Simulation summary

O at the Σ3(111)[1-10] coherent twin boundary in fcc Al, interstitially segregated, 2.89 solute atoms per square nanometre by PBEsol + Landauer transport (remark: the same calculation in r2SCAN missed its lab check on pure metals' clean boundaries; the solute hardly binds there; the solute's site lies off the boundary plane; may not be converged) → Δγ_GB (specific resistance change from the clean GB) 0.126 fΩ m², specific resistance (resistance × area) 0.258 fΩ m², mean electron reflection probability 27.5 %, Landauer conductance per unit area 1.068 ×10¹⁵ S/m²
Cl adsorbed on Ru(0001), Cl at 1.7 at./nm², strongest binding site by BEEF-vdW on rescaled rev-vdW-DF2 geometries (remark: the same calculation in rev-vdW-DF2 missed its lab check on pure metals) → adsorption energy (Cl taken from gaseous HCl minus ½ H2, negative if exothermic) -1.45 eV
ruthenium aluminide (space group #221), substitutional Ni on the Ru site, rich limits from the elemental reference phases or the onset of spontaneous vacancy formation, neglecting secondary compound phases by PBEsol on r²SCAN geometries (remark: not checked against measurements) → defect formation energy of dissolved Ni, Ru-rich chemical potentials, bulk Ni reference -0.32 eV, defect formation energy of dissolved Ni, Al-rich chemical potentials, bulk Ni reference -1.57 eV
gas-phase reaction AlH2(Me-amd) → AlH(CH3NC(CH2)NCH3) + H2, Me-amd: N,N'-dimethylacetamidinate by ωB97M-V//PBE0-D3(BJ) (remark: this method missed its lab check on main-group barriers) → enthalpy of activation at 298 K for a single step 213.1 kJ mol⁻¹
clean Mo(110), bis(ethylbenzene)molybdenum adsorbed on a full inhibitor layer of bis(dimethylamino)dimethylsilane (bound by SiMe2(NMe2)2 → SiC6H17N2* + ½ H2; 2.0 per nm²), 1.54 nm² supercell by r²SCAN+rVV10 → nearest-neighbor distance from the molecule's C to inhibitor H 2.60 angstrom, height of the precursor's Mo relative to the undisturbed layer's topmost non-H atom 2.4 angstrom, Bader charge of the adsorbate -0.01 e
bare α-Al2O3(0001), C atom (bonded to 4 F) of intact adsorbed CF4, coverage 0.73 per nm² by r²SCAN ΔSCF on r²SCAN+rVV10 geometries (remark: not checked against measurements; less sure, as electrons probably drifted into a level that the hole pulls down) → E_B(C 1s) − E_B(C 1s of C bonded to 4 F in gas-phase CF4) -0.20 eV, final-state term of ΔBE(C 1s) vs. gas-phase CF4 (reference C bonded to 4 F) -1.28 eV
unsupported (11-20) nanosheet of 10 cation layers taken from the wurtzite polymorph of ZnO (P6_3mc), with 1 adsorbed H2O per face in a 29 Å² surface unit cell by one-shot HSE06 on r²SCAN+rVV10 orbitals and geometries (remark: the same calculation in r2SCAN+rVV10 missed its lab check) → specific surface energy (mean of both faces, relative to the crystal and free H2O at 0 K) 0.4 J/m2, average adsorption energy E_ads per H2O molecule, referenced to the clean slab (negative if favourable) -1.115 eV
gallium oxide (space group #167), slip by 1/3[11-20] on (0001), interplanar spacing 0.59 Å at the slip plane by PBEsol on r²SCAN geometries (remark: not checked against measurements) → unstable stacking fault energy γ_usf with relaxation only normal to the slip plane 2434 mJ/m²
α-quartz silica (space group #154), pair made of substitutional C on the O site and substitutional N on the O site, charge 0, spin 1/2, about C1 symmetry, nucleus: N with 1 C at 1.45 Å and 2 Si at 1.75 to 1.76 Å, part of the defect, 1.45 Å from the atom with the most spin by HSE06 → isotropic part of the nitrogen-14 hyperfine tensor 4.95 MHz, nitrogen-14 anisotropic hyperfine parameter (A∥ − a)/2 9.58 MHz, ¹⁴N NQCC 3.03 MHz, η_Q 0.85, site spin magnetisation (Voronoi-cell integration) 0.174 electrons, s-orbital spin population in the atom's PAW sphere 0.004 electrons
gaseous SnCl(NEtMe), name: chloro(ethylmethylamido)tin by ωB97M-V//ωB97X-D3(BJ) (remark: not checked against measurements) → adiabatic electron affinity 0.89 eV
otherwise H-covered 4H-SiC(11-20), reaction BH3(g) → BH2* + H* (dissociative adsorption; BH2 goes to the C atom and H to the Si atom) at two bonded surface atoms (bare Si and bare C), 1.07 nm² cell by rev-vdW-DF2//r²SCAN+rVV10 (remark: not checked against measurements; the adsorbed state is at another site) → adsorption energy of the reactant before it reacts (negative values mean binding) -0.90 eV
amorphous phase of In-Ga-Zn-O with 1:3:6 cation stoichiometry, O atom (neighbours Ga at 1.79 Å (which has 4 O), Zn at 1.89 Å (4 O), Zn at 1.97 Å (5 O)), defect-free quenched configuration #2 by HSE06 ΔSCF on r²SCAN geometries (remark: not checked against measurements; a learned potential made the glass) → O 1s core-level shift (CLS) from the mean O binding energy in the pristine film -0.11 eV
gaseous SbOF2, name: difluorooxoantimony by ωB97M-V//ωB97X-D3(BJ) (remark: not checked against measurements; a ground state's spin is unsure) → IE_ad 11.13 eV
amorphous HfO2 with 6.7 F per nm², reaction Hf* + PMe3(g) → Hf(PMe3)* at a top Hf atom (originally bonded to 5 F and 1 O), 1.19 nm² cell by r²SCAN+rVV10 (remark: not checked against measurements; a state may be metastable; one patch of a glass that a learned potential made; the surface is metastable, as it has a lower form) → reaction energy of the ligand's uptake -1.38 eV
gaseous Zr(NH2)2, name: diamidozirconium by binary-encounter-Bethe (BEB) theory on Hartree-Fock orbitals with an ωB97M-V threshold (remark: not checked against measurements; its ionization threshold is unsure; Hartree-Fock's electronic state may differ from DFT's; a ground state's spin is unsure; spin-contaminated) → total EI cross section (8 eV) 0.797 Å², total EI cross section (10 eV) 1.69 Å², total EI cross section (12 eV) 2.65 Å², total EI cross section (15 eV) 4.07 Å², total EI cross section (20 eV) 6.23 Å², total EI cross section (30 eV) 8.83 Å²
am-InGaZnO4, In atom (neighbours O at 2.11, 2.13, 2.19, 2.24 and 2.32 Å; nearest metal Zn at 3.11 Å; 4.28 Å from the defect) at an O vacancy (charge +1; the missing O was bonded to 1 In, 1 Ga and 1 Zn; nearest metals Ga at 1.7 Å, Zn at 2.1 Å, In at 2.4 Å, Zn at 3.0 Å and Ga at 3.5 Å) by HSE06 on r²SCAN geometries (remark: a learned potential made the glass; this form is never the stable one in HSE06) → s-orbital spin population in the atom's PAW sphere 0.002 electrons, spin-up minus spin-down p occupancy of the atom's PAW sphere 0.000 electrons, d-projected spin population within the atomic PAW sphere 0.000 electrons
diamond cubic silicon (space group #227), pair made of Fe in an interstitial position and H in an interstitial position, N↑ − N↓ equivalent to 2 μB at q = +1 and 3 μB at q = 0, higher-lying local minimum at q = 0 by HISS (remark: one vibration describes it poorly; from an extrapolated curve; such barriers missed their lab check, and real ones can be far lower) → classical barrier to electron trapping by the defect in charge state +1, from configuration-coordinate curves 0.02 eV
bare TiSi2(001) in the C54 phase, reaction [C2H6N]* + HfCl4 → Cl* + [C2H6N]HfCl3 at a full inhibitor layer of (dimethylamino)trimethylsilane (bound by SiMe3(NMe2) → SiC3H9* + C2H6N*; 1.3 per nm²), 1.57 nm² supercell by rev-vdW-DF2//r²SCAN+rVV10 (remark: not checked against measurements; the slab has a lower form) → reaction energy from the separated reactants to the separated products -0.52 eV
amorphous In-Ga-Zn oxide (In:Ga:Zn = 2:2:1), Ga atom (bonded to 5 O at 1.88 to 1.99 Å), defect-free, quenched sample 5 by LAK on r²SCAN geometries (remark: such values missed their lab check; a learned potential made the glass; the sign means little, as η is near 1) → NQCC C_Q for Ga-71 -16.8 MHz
a free-standing (100) film of 6 cation layers cut from rutile (P42/mnm) SnO2, 2×1 cell, with 2 × (O replaced by NH) on each face per 30 Å² cell by r²SCAN+rVV10 (remark: not checked against measurements; sensitive to the arrangement of H) → average nearest-neighbour bond length in cation plane 1 starting from the higher-vacuum-level face 2.073 angstrom, average nearest-neighbour bond length in cation plane 2 starting from the higher-vacuum-level face 2.072 angstrom, average nearest-neighbour bond length in cation plane 3 starting from the higher-vacuum-level face 2.062 angstrom, average nearest-neighbour bond length in cation plane 4 starting from the higher-vacuum-level face 2.062 angstrom, average nearest-neighbour bond length in cation plane 5 starting from the higher-vacuum-level face 2.069 angstrom, average nearest-neighbour bond length in cation plane 6 starting from the higher-vacuum-level face 2.069 angstrom
oxygen vacancy (V_O) close to the interface between amorphous HfO2 and amorphous InGaZn4O7, 4.0 Å from interface 2 in a-InGaZn4O7, coordinated by 1 Ga and 2 Zn by HISS (remark: one site in one model; shallow levels aren't counted; includes a wider rearrangement of the stack; a lower structure may be missing) → stable charge state at the a-InGaZn4O7 VBM 2 e, thermodynamically stable charge state for E_F at the a-InGaZn4O7 CBM 0.00 e
CH3NHCH on Si-terminated CoSi2(111) by r²SCAN+rVV10//rev-vdW-DF2 (remark: the same calculation in rev-vdW-DF2 missed its lab check) → ΔE_f (vs. CH4(g), NH3(g), H2(g)) 2.01 eV
HfO2 in the tetragonal P42/nmc phase with 3.12% lutetium and 3.12% tantalum substitution on the cation sublattice, no applied stress, one SQS realization with cell contents Hf30LuTaO64 by PBEsol (remark: not checked against measurements) → theoretical bandgap (counting any defect levels) 3.9 eV
the Wulff shape of polar orthorhombic (Pca21) Hf0.5Zr0.5O2, polar axis c, bare, built from the faces (001), (010), (011), (100), (101), (110), (111) by r²SCAN+rVV10 (remark: not checked against measurements) → area share of the (111) faces 84 %, area share of the (100) faces 7 %, area share of the (010) faces 4 %, area share of the (001) faces 2 %, area share of the (110) faces 0.0 %, area share of the (011) faces 2 %